Computed values

Compound; Symmetry; System; Method; Remark; Result
B1 MgO; -; pair made of a Ga dopant on a Mg site and an interstitial H atom, charge +1, spin 1/2, about C4v symmetry, nucleus: O with 5 Mg at 2.11 to 2.20 Å and 1 Ga at 2.12 Å, 2.56 Å from the atom with the most spin, mean of 4 alike; PBEsol on HSE06 geometries; this charge is never the stable one; "¹⁷O isotropic hyperfine coupling constant -78.2 MHz; electron–nuclear dipolar coupling constant T for ¹⁷O (A∥ = A_iso + 2T) -12.2 MHz; ¹⁷O quadrupolar coupling constant C_Q -1.87 MHz; spin-up minus spin-down electron count in the atom's Voronoi cell 0.081 electrons"
reaction H2O* + I* → HI* + OH* on Al-terminated Ni2Al3(10-11); -; -; harmonic transition-state theory on rev-vdW-DF2; this method missed its lab check on barriers; log10 of the reverse reaction rate per site in s⁻¹ at unit coverages and 300 °C 11.7
reaction AlH3(N(CH3)3)* → AlH3* + N(CH3)3* on Al-terminated θ-CuAl2(001) precovered with 3.3 (Cp) per nm²; -; A = 1.83 nm²; rev-vdW-DF2; "this method missed its lab check on clean surfaces' barriers; the barrier may be far too high, as the path may not begin at the reactant's lowest pose; the saddle has no imaginary mode on a rigid slab; the surface itself rearranges; the layer rearranges into a higher form than its reference, and a lower one may exist; the search may have missed a lower arrangement of the layer; the clean surface's cell may differ in width"; change in apparent activation energy relative to the clean surface, both measured from the gas phase 0.92 eV
rutile TiO2; P42/mnm, No. 136; Co dopant on a Ti site, charge 0, spin 1/2, about C1 symmetry, nucleus: O with 1 Co at 1.89 Å and 2 Ti at 1.92 to 1.98 Å, 1.89 Å from the atom with the most spin, mean of 3 alike; PBEsol on HSE06 geometries; a lower, rearranged state exists; "¹⁷O isotropic hyperfine coupling constant -2.30 MHz; electron–nuclear dipolar coupling constant T for ¹⁷O (A∥ = A_iso + 2T) 4.78 MHz; ¹⁷O quadrupolar coupling constant C_Q -4.86 MHz; spin-up minus spin-down electron count in the atom's Voronoi cell 0.028 electrons"
W; Im-3m; V migration by the vacancy mechanism, path: the lowest for long-range travel, on W's site, paired with a vacancy of W; r2SCAN; -; activation barrier for hopping 1.98 eV
amorphous indium zinc oxide with an atomic In:Zn ratio of 1:3; -; Zn atom (bonded to 4 O at 1.90 to 1.98 Å), undefected host, quenched structure no. 7; HSE06 on r²SCAN geometries; "such values missed their lab check; a learned potential made the glass"; zinc-67 quadrupolar coupling C_Q -15.5 MHz
aqueous [Pb(C5H7O2)(OH)] complex; -; "distorted trigonal pyramidal, singlet, ligand bound by 2 carbonyl O; ligand, in any protonation state: acetylacetonate"; B3LYP-D4/C-PCM with no outer waters; -; highest normal-mode frequency (harmonic) 3782 cm^-1
bixbyite In2O3; -; pair made of a N dopant on an O site and a Zr dopant on an In site, most stable configuration of each charge state; HSE06; "the pair may not be bound; not checked against measurements"; "charge-state +2 relaxation volume, Fermi level pinned to the valence band edge 4.3 Å3; Ω_rel for q = +2 with E_F at the conduction-band minimum 16.1 Å3; minimum dE_f/dε over defect orientations for biaxial tensile strain in the (001) plane, q = +2, E_F at the VBM -106 meV/%; largest (most positive) strain derivative of the formation energy among defect orientations, (001) biaxial tension, charge state +2, Fermi level at the valence band maximum 33 meV/%; dE_f/dε for uniaxial stress ∥ [110] (ε > 0 in tension, q = +2, E_F = E_VBM, min. over orientations) -48 meV/%; max ∂E_form/∂ε for [110] uniaxial stress, tension positive, maximum taken over orientations, charge state q = +2, ε_F = VBM 36 meV/%"
In-Ga-Zn oxide (amorphous, 4:1:1 metal atomic ratio); -; "O vacancy holding one H (charge 0; as H on metal; the missing O was bonded to 3 In; nearest metals Ga at 2.0 Å, In at 2.3 Å, In at 2.3 Å, In at 2.6 Å and In at 3.7 Å)"; HSE06 on r²SCAN geometries; "not checked against measurements; a learned potential made the glass; the structure isn't a minimum in HSE06; it may ionize in a larger cell; this form is never the stable one in HSE06"; "standard deviation of the full EPR spectrum due to In, Ga and H hyperfine splittings 87.3 mT; root-mean-square width of the entire electron spin resonance spectrum arising from indium, gallium and hydrogen hyperfine interactions (neglecting the nucleus that broadens it most) 24.0 mT; unpaired-spin participation ratio relative to the cell size (about 170 atoms) 0.035"
an extra Ag atom in silicon-rich hydrogenated amorphous silicon nitride (SiN:H) with 13% H; -; Fermi level at mid-gap; r²SCAN+rVV10 on r²SCAN geometries; "not checked against measurements; the glass is a bond-switching model; no lower charge was tried"; ground-state charge state -1 e
hydrogen diffusion from below toward the Rh(100) surface; -; subsurface (up to 2.15 Å deep) → surface, most stable site of each, for the weakest-bound H at 15.5 atoms/nm² (9/cell), others still adsorbed; RPBE on rescaled rev-vdW-DF2 geometries; not checked against measurements; overall energy barrier without zero-point correction 0.21 eV
boron-doped diamond (Fd-3m, 0.781% of C sites substituted, 1.4×10²¹ cm⁻³); -; neutral dopants on a regular lattice, r2SCAN cell of the dopant-free crystal, SOC off; LAK on r²SCAN geometries; not checked against measurements; calculated E_g (undoped host) 4.749 eV
monoclinic ZrO2; P21/c; Y on Zr's site next to Y on Zr's site, in its lowest form at each charge; HSE06; not checked against measurements; "lowest principal elastic dipole moment at charge 0 (positive sign: defect expands the lattice) 7.6 eV; P_2 (q = 0), elastic dipole tensor eigenvalue with P_1 ≤ P_2 ≤ P_3 (positive for expansion) 17.6 eV; largest principal value of the elastic dipole tensor in charge state 0 (positive for lattice expansion) 24.5 eV"
reaction of MoO2(OH)-NHMoO2OH (a model cluster for the oxidized molybdenum nitride surface) with H2O2 in water that breaks the Mo–N bond without O–O cleavage; -; 3 added explicit waters, c(etchant) = 1 mol/L, via initial addition of the new group to the metal; ωB97M-V/SMD//B3LYP-D4; "this method missed its lab check; the change with temperature is unreliable; the metal has fewer neighbors than in many solids, so may react far more easily than its film; the metal may hold too few waters; ωB97M-V's barriers on metals are below measured ones; forms with a further bridge, which can be much lower, were left out"; "largest free energy barrier at 80 °C measured from the reactants or any preceding minimum 21.4 kJ mol⁻¹; per-bond log10 TST rate (rate in s⁻¹) for 1 M etchant at T = 80 °C 9.7"
amorphous Ga-Zn oxide (Ga:Zn = 1:1); -; "O atom (bonded to 1 Ga and 2 Zn; 3.84 Å from the defect) at interstitial H (charge -1; as H on metal; nearest metals Zn at 1.6 Å, Ga at 1.8 Å, Zn at 2.4 Å, Ga at 3.0 Å and Zn at 3.1 Å)"; LAK on r²SCAN geometries; "such values missed their lab check; a learned potential made the glass; usually not the lowest form at this charge; the sign means little, as η is near 1"; ¹⁷O QCC (C_Q) -3.40 MHz
4H-SiC; P63mc; Be on Si's site next to Cl on C's site, in its lowest form at each charge; DD-r²SCAN; not checked against measurements; "acceptor ionization energy (1−/0) 3.01 eV; linear pressure coefficient of ε(0/-1) − E_VBM 7 meV/GPa; pressure coefficient of E_C − ε(0/-1) -4 meV/GPa"
single cadmium adatom on suspended monolayer GaSe without defects; -; -; r²SCAN+rVV10; this method missed its lab check; "E_bind at the most favourable binding site, free-atom reference, positive when bound 0.16 eV; energy of the transition state for crossing the sheet, with the free atom as zero 2.06 eV; energy at the most stable site relative to bulk Cd 1.16 eV; ΔE_TS for passing through the sheet (ref. bulk Cd) 3.39 eV"
Al2Pt; Fm-3m, No. 225; C1 (fluorite) structure, hydrostatic pressure held at 8 GPa, pulled along [111] with the remaining stresses relaxed to that hydrostatic state, stress and strain zeroed after pressurization; r2SCAN; past the first instability in r2SCAN; "true tensile stress σ at ε = 10% 11.4 GPa; true tensile stress σ at ε = 12.5% 13.1 GPa; true tensile stress σ at ε = 15% 15.1 GPa; true tensile stress σ at ε = 17.5% 16.9 GPa; true tensile stress σ at ε = 18.8% 17.4 GPa; true tensile stress σ at ε = 20% 17.8 GPa"
SiHCl3/Si-terminated Mo3Si(110) with an C precoverage of 8.9 nm⁻²; -; A = 1.35 nm²; r²SCAN+rVV10//rev-vdW-DF2; "the same calculation in rev-vdW-DF2 missed its lab check on clean surfaces; the surface itself rearranges; may include a further rebuilding of the surface; it binds differently on the clean surface"; adsorption energy difference from the bare surface (positive if weaker) 0.00 eV
F⁻-mediated scission of the Si–O bond of Si(C6H5)(OH)2-OSiH3, a cluster model of a low-κ film or a silane monolayer, in water; -; 3 additional explicit H₂O, etchant at 1 mol L⁻¹, associative reaction path; r²SCAN-D4/SMD//B3LYP-D4; this method missed its lab check; "largest free energy barrier at 25 °C measured from the reactants or any preceding minimum 51.0 kJ mol⁻¹; per-bond log10 TST rate (rate in s⁻¹) for 1 M etchant at T = 25 °C 3.9"
GeH4 adsorbed on fluorinated rutile SnO2(110), with 4.7 terminal F and 4.7 bridging F per nm²; -; coverage 0.78 per nm², reacted: split into GeH2 (on F) and H2 (unbound), 2 Ge-H bonds opened and 1 H-H bond formed; rev-vdW-DF2//r²SCAN+rVV10; "not checked against measurements; electrons probably enter the slab's conduction band, so it's sensitive to the cell and method; depends on the slab's thickness; other products may be lower"; E_ads for reactive adsorption from the gas phase (negative if exothermic) -1.36 eV
quartz (SiO2); P3221, No. 154; interstitial F atom, net magnetization 0 μB (q = +1), 1 μB (q = 0), metastable geometry for q = +1; r2SCAN; "the same atoms are lower as another defect; one charge would lose its carrier to a band; this method missed its lab check"; "donor level (0/1+) above E_v -0.34 eV; donor ionization energy (0/1+) 6.95 eV"
alpha-CaF2; -; Y dopant on a Ca site, total magnetization (μB): 0 for q = +1, 1 for q = 0; r2SCAN; "one charge is never the lowest (negative U); from an extrapolated curve; such values missed their lab check"; "Franck–Condon shift d_FC in charge state 0, from the geometry of charge state +1 1.35 eV; electron–phonon coupling strength (Huang–Rhys factor) in charge state 0, from the geometry of charge state +1 31"
m-HfO2; -; pair made of a Ca dopant on a Hf site and the O vacancy, charge 0, on the O site with 3 Hf at 2.04 to 2.14 Å, atom: Hf with 6 O at 2.02 to 2.15 Å, 2.3 Å from the defect; r²SCAN ΔSCF; "such values missed their lab check, which had only other elements; the frozen core may make Hf's shifts 10 to 20% too large"; "Hf 4f binding energy shift with respect to the pristine bulk 0.27 eV; Hf 4f BE shift due to initial-state effects, relative to the perfect lattice 0.25 eV; screening contribution to the Hf 4f binding-energy shift with respect to the pristine crystal 0.02 eV"
1T-HfS2; P-3m1, No. 164; Ca dopant on a Hf site, chemical potentials referenced to the elemental phases; rev-vdW-DF2 with HSE06 band edges; not checked against measurements; "formation energy (E_F = E_g/2) 1.69 eV; preferred defect charge q with the electron chemical potential at mid-gap -2 e"
Zr2Al2O7 glass; -; one triplet O2 molecule, at one cell's bottleneck, in a ring of 3 Al, 3 Zr and 6 O atoms, centred 0.66 Å from the nearest atom of the undisturbed glass, closest contact O to Zr 2.18 Å; r²SCAN+rVV10; "not checked against measurements; a learned potential made the glass; bonds of the glass change; the search can miss sites where the gas takes an electron or reacts; for the intact gas, which may also react with the glass"; "permeation energy barrier ΔE_perm (top of the easiest pathway through the glass, with the free gas as zero) 3.06 eV; migration energy E_m (deepest site to the peak of the lowest-barrier path across the glass) 2.32 eV; zero-point energy correction to the permeation barrier 0.05 eV"
gas-phase dissociative ionization e⁻ + InMe2(NMe3) → InMe2⁺ + NMe3 + 2 e⁻; -; -; CCSD(T)//ωB97X-D3(BJ); not checked against measurements; 0 K thermochemical limit for the reaction 6.61 eV
HCO adsorbed on Mo(321) precovered with 3.0 (CH3)3CN per nm²; -; 1.67 nm² cell; rev-vdW-DF2; "this method missed its lab check on clean surfaces; the layer has a lower arrangement that the search missed; the search may have missed a lower arrangement of the layer"; formation energy referenced to gas-phase CH4, H2O and H2 0.37 eV
reaction SiF3-OH + H3PO4 + H3O⁺ (Si–O cleavage, aq); -; explicit solvation by 3 extra waters, 1 molar etchant in preassociated form, associative channel; r²SCAN-D4/SMD//B3LYP-D4; this method missed its lab check; Gibbs energy ΔG of the post-reactive complex relative to the reactants at infinite separation (25 °C) 32.3 kJ mol⁻¹
rearranged form of fluorinated wurtzite ZnO(10-10), with F, after replacing 4.5 O per nm² by 2 F each; -; reaction O(surface) + F2(g) → 2 F(surface) + 1/2 O2(g), 1.34 nm² cell; r²SCAN+rVV10; "not checked against measurements; a rebuilt layer, which a real surface needn't reach"; mean differential reaction energy over the range from zero to this coverage -4.44 eV
NiSi2; Fm-3m; fluorite-type structure, in tension along [100], other stresses relaxed; r2SCAN; -; "lateral strain ε_lat parallel to [010] at 1% axial extension -0.4 %; lateral strain ε_lat parallel to [010] at 2.5% axial extension -1.0 %; lateral strain ε_lat parallel to [010] at 5% axial extension -1.9 %; lateral strain ε_lat parallel to [010] at 7.5% axial extension -2.7 %; lateral strain ε_lat parallel to [010] at 10% axial extension -3.4 %; lateral strain ε_lat parallel to [010] at 12.5% axial extension -4.1 %"
zinc-blende InSb; -; Er dopant on an In site; DD-RSH-CAM; this method missed its lab check; stable dopant charge state q (the only one) 0.00 e